Calculations on rhombohedral LaCuSeTe (R-3m, rhombohedral) with LDA (remark: doubtful: it includes the strain energy of another functional's geometry) yield a ΔHf of -1.07 eV per atom.